Compound	Symmetry	Method	Result	measured
chalcopyrite copper gallium disulfide	#122	HSE06	computed band gap 2.15 eV	band gap 2.4 eV (chalcopyrite, direct)
BaSn16Sr7	#6	HSE06	formation energy -0.50 eV/atom	-